Ag2HgGeTe2S2 in C2
functional: HSE06
theoretical minimum vertical gap between the valence and conduction bands: 0.86 eV

Co1 N2 Ta1 in #166
functional: r²SCAN
theoretical minimum vertical gap between the valence and conduction bands: 0.44 eV

K1 O9 Si2 V3 in #194
functional: r²SCAN+U
theoretical minimum vertical gap between the valence and conduction bands: 1.38 eV

Ga4 Ge3 Se4 Si1 in #164
functional: HSE06
theoretical minimum vertical gap between the valence and conduction bands: 1.33 eV
theoretical energy gap including spin-orbit interaction: 1.27 eV

Au1 Fe1 O2 in #194
functional: r²SCAN+U
theoretical minimum vertical gap between the valence and conduction bands: 0.82 eV

In16O17 in Amm2
functional: HSE06
theoretical minimum vertical gap between the valence and conduction bands: 1.41 eV

Cd1 O11 V4 in #12
functional: HSE06
theoretical minimum vertical gap between the valence and conduction bands: 3.24 eV

Bi2 In1 K2 Na1 in #72
functional: HSE06
theoretical minimum vertical gap between the valence and conduction bands: 0.64 eV

B4 Co1 Li2 Mn1 O12 V2 in #3
functional: HSE06
theoretical minimum vertical gap between the valence and conduction bands: 3.08 eV

HBO2 in P1
functional: r²SCAN
theoretical minimum vertical gap between the valence and conduction bands: 8.05 eV

Al1 C4 N14 Na1 O1 Si6 in #1
functional: PBE0
theoretical minimum vertical gap between the valence and conduction bands: 6.20 eV
mass density: 2.18 g/cm^3
energy relative to the most stable decomposition products: 68 meV atom⁻¹

Ag2 Be1 O4 Si1 in #82
functional: HSE06
theoretical minimum vertical gap between the valence and conduction bands: 3.08 eV

As5 Br1 Cl2 Ga5 H5 I2 in #31
functional: HSE06+D3
theoretical minimum vertical gap between the valence and conduction bands: 2.24 eV
theoretical energy gap including spin-orbit interaction: 2.04 eV
mass density: 4.17 g/cm^3
energy relative to the most stable decomposition products: 52 meV atom⁻¹

Ba1 Rb1 Sb1 in #62
functional: HSE06
theoretical minimum vertical gap between the valence and conduction bands: 1.28 eV
theoretical energy gap including spin-orbit interaction: 1.24 eV

CsSbO3 in R-3
functional: HSE06
theoretical minimum vertical gap between the valence and conduction bands: 4.48 eV
theoretical energy gap including spin-orbit interaction: 4.26 eV
mass density: 4.55 g/cm^3
energy relative to the most stable decomposition products: -20 meV atom⁻¹

O9 Ra3 Sn1 Ti2 in #164
functional: HSE06
theoretical minimum vertical gap between the valence and conduction bands: 4.02 eV
mass density: 8.48 g/cm^3
energy relative to the most stable decomposition products: 25 meV atom⁻¹

Fe2 Sn1 Ta2 Te1 in #115
functional: HSE06
theoretical minimum vertical gap between the valence and conduction bands: 2.11 eV

Ag2 As1 Sc3 Te4 in #166
functional: HSE06
theoretical minimum vertical gap between the valence and conduction bands: 1.15 eV

Au4 Gd2 O9 in #136
functional: HSE06
theoretical minimum vertical gap between the valence and conduction bands: 2.42 eV
theoretical energy gap including spin-orbit interaction: 2.40 eV

Be1 P2 in #14
functional: HSE06
theoretical minimum vertical gap between the valence and conduction bands: 1.77 eV
mass density: 2.43 g/cm^3
energy relative to the most stable decomposition products: -227 meV atom⁻¹
experiment: Be1 P2 (phase not stated): density 2.49 g/cm³

Hf3 O12 Tb4 in #2
functional: HSE06
remark: 4f levels left out
theoretical minimum vertical gap between the valence and conduction bands: 6.03 eV

NaErF4 in P3
functional: HSE06
remark: 4f levels left out
theoretical minimum vertical gap between the valence and conduction bands: 9.74 eV

Cd3 Hg3 Sb3 Se12 Sn1 Tl1 in #146
functional: HSE06
theoretical minimum vertical gap between the valence and conduction bands: 2.39 eV

Bi1 Cs1 In1 Sb3 in #62
functional: HSE06
theoretical minimum vertical gap between the valence and conduction bands: 0.65 eV